arsenic selenide (space group P3̄m1), 2D sheet, N = 3 layers / HISS / computed bandgap: 1.2 eV; vs experimental value: bulk As2Se3 (amorphous): optical gap = 1.7 eV (optical absorption edge)
Sr3VSi2O8 (space group P-3m1), neutral V-on-Si antisite, 42-atom cell / BEEF-vdW (remark: doubtful) / net magnetic moment of the simulation cell (spin only): 8 μ_B / maximum spin magnetic moment on a single atom: 2.483 μ_B